{"compound": "Mg₄IrNiIn₂", "space_group": "P-6m2", "method": "r²SCAN+rVV10", "E_f [eV atom⁻¹]": -0.24}
{"compound": "IrNiAg₅", "space_group": "Cm", "method": "HSE06 hybrid DFT", "E_f [eV atom⁻¹]": 0.34}
{"compound": "Ti₃RhZn₂", "space_group": "P4mm", "method": "SevenNet-0 (machine-learned potential)", "E_f [eV atom⁻¹]": -0.43}
{"compound": "Al₂Se₂Te", "space_group": "I4₁md", "method": "HSE06 hybrid DFT", "E_f [eV atom⁻¹]": -0.88}
{"compound": "In2Te3", "space_group": "R-3c", "method": "DFT-LDA", "remark": "doubtful: it includes the strain energy of another functional's geometry", "E_f [eV atom⁻¹]": -0.18, "measured": "In2Te3 (F-43m): formation enthalpy = -191.6 kJ/mol, or -0.3972 eV/atom (298.15 K)"}
{"compound": "Bi₄SeTe₅", "space_group": "P2/m", "method": "r²SCAN+D4", "E_f [eV atom⁻¹]": -0.31}
{"compound": "Fe₂PdNi₆", "space_group": "C2/m", "method": "HSE06 hybrid DFT", "remark": "doubtful: it includes the strain energy of another functional's geometry", "E_f [eV atom⁻¹]": -0.17}
{"compound": "Sn4Hg2Se2STe3", "space_group": "Pm", "method": "SCAN+rVV10", "remark": "doubtful: it includes the strain energy of another functional's geometry", "E_f [eV atom⁻¹]": -0.24}
{"compound": "Hf₂NbTe₆", "space_group": "C2/m", "method": "r²SCAN+rVV10", "E_f [eV atom⁻¹]": -0.79}
{"compound": "Ga₆N₃PAs₂", "space_group": "P31m", "method": "r2SCAN meta-GGA", "E_f [eV atom⁻¹]": -0.22}
{"compound": "Ta₂RuFe₃", "space_group": "P6₃/mmc", "method": "MACE-MPA-0 (machine-learned potential)", "E_f [eV atom⁻¹]": -0.19}
{"compound": "LaGa2Al4", "space_group": "Cmmm", "method": "r2SCAN meta-GGA", "E_f [eV atom⁻¹]": -0.32}
{"compound": "Ba₂LiCuAs₂", "space_group": "Amm2", "method": "DFT (PBEsol)", "E_f [eV atom⁻¹]": -0.73}
{"compound": "La₂CuNiRu₂Ge₄", "space_group": "C222", "method": "r²SCAN+rVV10", "E_f [eV atom⁻¹]": -0.62}
{"compound": "PtS", "space_group": "P4₂/m", "method": "WC", "remark": "doubtful: it includes the strain energy of another functional's geometry", "E_f [eV atom⁻¹]": -0.42, "measured": "PtS (cooperite, P42/mmc): formation enthalpy = -81.6 kJ/mol"}
{"compound": "Mg₄Hf₄Sb₃As", "space_group": "Amm2", "method": "HSE06 hybrid DFT", "E_f [eV atom⁻¹]": -0.51}